{"compound": "monoclinic CsS8V4", "space_group": "C2", "method": "r²SCAN", "calculated bandgap energy [eV]": 0.2}